First-principles data

Compound & Case & Functional & Remark & Effective correlation energy U [eV] \\
\hline
interstitial molecular O$_{2}$ in amorphous indium zinc oxide (In:Zn = 2:1) & mean of void-adjacent sites & HISS & a learned potential made the glass; not checked against measurements, and a related check on crystals missed & 0.47 \\